Computed values

formula	case	functional	shortest Hf-C distance (center to ligand) [Å]	longest Hf-C distance (center to ligand) [Å]	shortest Hf-N distance (center to ligand) [Å]	longest Hf-N distance (center to ligand) [Å]	smallest EtCp-Hf-N angle [degrees]	largest EtCp-Hf-N angle [degrees]
gaseous Hf(EtCp)(NMe2)3⁺	doublet, cation of: tris(dimethylamido)(ethylcyclopentadienyl)hafnium	ωB97X-D3(BJ)	2.458	2.524	2.009	2.250	107	120